First-principles data

[r2SCAN with semicore states] amorphous Ga-Zn-O with Ga:Zn = 1:1, O atom (bonded to 2 Ga and 2 Zn at 1.90 to 2.35 Å), sample 1, generated by quenching, no defect introduced (remark: such values missed their lab check; a learned potential made the glass): ¹⁷O QCC (C_Q) = -3.81 MHz